Formula & Symmetry & System & Method & Lattice constant a [Å] & Lattice constant c [Å] & Mean distance from the doped site to its 12 nearest neighbours [Å] & Change in volume per atom [%] \\
\hline
rhombohedral Fe$_3$CoNi$_4$ & #160 & Cu dopant on a Ni site (Cu$_{\mathrm{Ni}}$) (site 3 of 4), 25% Cu doping & GGA-PBEsol & 2.463 & 48.69 & 2.490 & 1.079 \\